First-principles data

Formula	Case	Method	Remark	Result
amorphous indium-gallium oxide (1:2 In:Ga)	O atom (bonded to 1 In and 3 Ga; 2.80 Å from the defect) at interstitial H (charge -1; as H on metal; nearest metals Ga at 1.7 Å, In at 2.1 Å, Ga at 2.5 Å, Ga at 3.1 Å and Ga at 3.4 Å)	HSE06 on r2SCAN geometries	such values missed their lab check; a learned potential made the glass; usually not the lowest form at this charge	nuclear quadrupole coupling constant C_Q of ¹⁷O 1.41 MHz
near-surface diffusion of O deeper into Ni/Si-terminated NiSi(010)	axes b < a < c, the most weakly bound atom of an adsorbed layer of 10.4 O atoms/nm² (6 per cell), with the others left on the surface, from its most stable site up to 2.15 Å deep to that 2.15 to 4.3 Å deep	r2SCAN+rVV10 + harmonic transition-state theory on rescaled rev-vdW-DF2 geometries and vibrations	not checked against measurements; a whole plane shifted sideways, so it may depend on the slab's size; metastable, as a structure with another adatom moved lies lower	log₁₀(k/s⁻¹) at 200 °C -11.0; log₁₀(k/s⁻¹) at 300 °C -6.8; log₁₀(k/s⁻¹) at 400 °C -3.9
w-AlN with 4.17% of the anion sites occupied by C and 4.17% by O	stress-free, Al48C2N44O2 cell, uniform polarization reversal through the layered hexagonal structure	GGA-PBEsol	the same calculation in r2SCAN+rVV10 missed its lab check; real films switch at far lower fields	ideal coercive field from the steepest point of the switching energy profile, forward 23.9 MV/cm; intrinsic coercive field from the maximum slope of the switching path, backward 23.9 MV/cm
amorphous indium-gallium oxide (1:5 In:Ga)	O atom (bonded to 1 In and 2 Ga at 1.84 to 2.17 Å), defect-free, quenched sample 5	r²SCAN	such values missed their lab check; a learned potential made the glass	nuclear quadrupole coupling constant C_Q of ¹⁷O 4.64 MHz; asymmetry parameter η of the electric field gradient tensor 0.39
a-In–Ga–Zn–O with cation ratio In:Ga:Zn = 1:4:1	O atom (bonded to 1 In and 3 Ga; 3.68 Å from the defect) at interstitial H (charge +1; as a hydroxyl; nearest metals Ga at 2.4 Å, In at 2.8 Å, Ga at 2.8 Å, Ga at 3.0 Å and In at 3.1 Å)	r²SCAN	such values missed their lab check; a learned potential made the glass	nuclear quadrupole coupling constant C_Q of ¹⁷O 3.24 MHz; asymmetry parameter η of the electric field gradient tensor 0.78
amorphous InGaZnO4 capped with amorphous SiO2 (model no. 2)	Si atom (bonded to 3 O at 1.59 to 1.64 Å and 1 F at 1.62 Å; bonded to the added F; 0.5 Å into the amorphous SiO2 from the interface) at an O vacancy with added H and F (charge +2; 0.9 Å into the amorphous InGaZnO4 from the interface) in a stack	PBEsol ΔSCF on HSE06 geometries	atoms' shifts narrowly missed their lab check; one small model of the interface; the frozen core made Si's shifts 12% too large in test molecules	Si 2p core-level shift with respect to the mean binding energy in the interior of a-SiO2 without the defect 1.27 eV; initial-state (IS) core-level shift ΔEIS of Si 2p, with the mean binding energy inside the defect-free amorphous SiO2 taken as zero 1.50 eV; Si 2p final-state shift, referenced to the mean peak position in the interior of the pristine amorphous SiO2 -0.23 eV
amorphous MgAl2O4	reaction Al-O + HF → Al-F + H-O of one molecule with one Al-O bond, at one 1.77 Å bond picked as typical, with the attacked Al bonded to 4 O, and the leaving O to 1 Al and 3 Mg at angles of 104°, 115° and 128° to the bond	r2SCAN+rVV10	this method missed its lab check on reaction energies; a learned potential made the glass; other bonds change too; the search is unsure in glasses with a metal; the molecule falls apart with no barrier; the attacked bond doesn't fully break	energy of the product minus that of the free molecule plus the empty glass -0.50 eV
extra tin atom in porous organosilicate glass (SiCOH) with a 2:3 methyl-to-Si ratio	charge +1, Fermi level at mid-gap, mean over cells' lowest sites	r²SCAN	not checked against measurements; the glass is a bond-switching model	incorporation energy with respect to bulk Sn 2.44 eV; solution energy referenced to the isolated Sn atom -0.69 eV